First-principles data

Formula, Case, Theory, Remark, Wavefunction weight on layer 1 from the bottom at the conduction band edge Ec [%], Wavefunction weight on layer 2 from the bottom at the conduction band edge Ec [%], Wavefunction weight on layer 3 from the bottom at the conduction band edge Ec [%], Wavefunction weight on layer 4 from the bottom at the conduction band edge Ec [%]
"MoSe₂ with 4 layers in the bottom-to-top sequence AbA, CaC, AcA, CbC", "sites lettered from the bottom, anions in capitals", rev-vdW-DF2 with spin-orbit coupling, not checked against measurements, 11, 39, 39, 11
4-layer stack of H-MoTe2 in AbA BcB CaC BcB stacking, "sites lettered from the bottom, anions in capitals", HSE06 on r2SCAN+rVV10 geometries, not checked against measurements, 27, 40, 23, 10
4-layer MoS₂ nanosheet with AbA–BcB–CbC–AcA interlayer registry, "sites lettered from the bottom, anions in capitals", HSE06 on r2SCAN+rVV10 geometries, not checked against measurements, 50, 0.00, 0.00, 50
AbA CaC BcB CbC stacked WSe₂ multilayer (layer number N = 4), "sites lettered from the bottom, anions in capitals", r2SCAN+rVV10, not checked against measurements, 5, 23, 46, 26
AbA CaC BcB CbC stacked WS₂ multilayer (layer number N = 4), "sites lettered from the bottom, anions in capitals", rev-vdW-DF2 with spin-orbit coupling, not checked against measurements, 7, 29, 52, 12
4-layer stack of InSe in AbbA BaaB AbbA BaaB stacking, "sites lettered from the bottom, anions in capitals", r2SCAN+rVV10, not checked against measurements, 20, 30, 30, 20
4-layer stack of BN in Ab Bc Cb Ac stacking, "sites lettered from the bottom, anions in capitals", r2SCAN+rVV10, not checked against measurements, 10, 40, 40, 10